When Sc₃InAlN₅(010) surface (Imm2, No. 44) (4.5 Å slab) is calculated with PBEsol, the ionization potential (IP) is 4.01 eV.

When Mg₂CdZnO₄(112̄0) surface (R3m, No. 160) (4.7 Å slab) is calculated with vdW-DF, the ionization potential (IP) is 5.01 eV.

When a nanosheet of Ga₆Te₃SeS₂ is calculated with LDA (remark: doubtful), the ionization potential (IP) is 4.93 eV.

We ran PBE+D3 on a sheet of In2Ga2SSe3 (Cm) (2 layers) (remark: doubtful) and found that its ionization potential (IP) is 5.92 eV.